Simulation summary

According to DD-PBE0 on HSE06 geometries, Si_Al–Ge_Al in sapphire (Al₂O₃) (charge -1, spin 1/2, about C3 symmetry, nucleus: Al with 6 O at 1.87 to 2.07 Å, 2.87 Å from the atom with the most spin) (remark: this charge is never the stable one) has a ²⁷Al nuclear quadrupole coupling constant (NQCC) of 3.85 MHz and a site spin magnetisation (Voronoi-cell integration) of 0.064 electrons.

At the PBEsol on HSE06 geometries level, Nᵢ–B_Al in AlN (charge +1, spin 1, about Cs symmetry, nucleus: Al with 4 N at 1.87 to 1.90 Å, 4.2 Å from the atom with the most spin, mean of 2 alike) (remark: the ground state is unsure) shows a ²⁷Al nuclear quadrupole coupling constant (NQCC) of 2.15 MHz and a site spin magnetisation (Voronoi-cell integration) of 0.009 electrons.